Computed values

aluminium nitride (AlN), Ca–Zn complex (Ca_Al–Zn_Al), charge -1, spin 1/2, about Cs symmetry, nucleus: Ca with 5 N at 2.18 to 2.89 Å, part of the defect, 2.19 Å from the atom with the most spin by DD-PBE0 on HSE06 geometries => ⁴³Ca quadrupolar coupling constant C_Q -2.57 MHz, local spin population from Voronoi analysis 0.043 electrons
corundum (aluminum(III) oxide), Ca–Ga complex (Ca_Al–Ga_Al), charge 0, spin 1/2, about C1 symmetry, nucleus: Ca with 6 O at 2.08 to 2.32 Å, part of the defect, 4.13 Å from the atom with the most spin by HSE06 => ⁴³Ca quadrupolar coupling constant C_Q -4.78 MHz, EFG asymmetry parameter η 0.47, local spin population from Voronoi analysis 0.012 electrons, local s-channel spin population (PAW-sphere projection) 0.002 electrons, p-projected spin magnetization within the atom's PAW sphere 0.005 electrons, integrated d spin density inside the atomic PAW sphere 0.006 electrons